First-principles data

1. MoNbTi (space group P-3m1): r2SCAN D<sub>calc</sub> 7.85 g/cm³, decomposition energy (negative if stable) 0 meV/atom, cohesive energy per atom 5.66 eV per atom, DOS at E<sub>F</sub> 1.12 per eV per atom
2. PdKCl<sub>3</sub> (space group Cmcm): r2SCAN D<sub>calc</sub> 3.57 g/cm³, decomposition energy (negative if stable) 60 meV/atom, cohesive energy per atom 3.05 eV per atom
3. orthorhombic SrH<sub>2</sub>: r2SCAN D<sub>calc</sub> 3.34 g/cm³, decomposition energy (negative if stable) -573 meV/atom, cohesive energy per atom 2.82 eV per atom [measured: density = 3.269 g/cm³ (orthorhombic), cohesive energy = 2.69 eV per atom]
4. TaThLaO<sub>6</sub> (space group C2): r2SCAN D<sub>calc</sub> 8.45 g/cm³, cohesive energy per atom 7.59 eV per atom
5. GaPdU (space group P-62m): PBE D<sub>calc</sub> 11.77 g/cm³, decomposition energy (negative if stable) 57 meV/atom, cohesive energy per atom 4.58 eV per atom, DOS at E<sub>F</sub> 1.71 per eV per atom
6. CrAg<sub>2</sub>Rb<sub>2</sub>S<sub>4</sub> (space group Ibam): r2SCAN+rVV10 D<sub>calc</sub> 4.33 g/cm³, decomposition energy (negative if stable) 36 meV/atom, cohesive energy per atom 3.51 eV per atom
7. CuLuLi<sub>2</sub>Cl<sub>6</sub> (space group P-31c): r2SCAN D<sub>calc</sub> 3.67 g/cm³, decomposition energy (negative if stable) 44 meV/atom, cohesive energy per atom 3.84 eV per atom
8. Lu<sub>2</sub>SrO<sub>2</sub>F<sub>4</sub> (space group P-3m1): r2SCAN+rVV10 D<sub>calc</sub> 7.57 g/cm³, decomposition energy (negative if stable) 45 meV/atom, cohesive energy per atom 6.45 eV per atom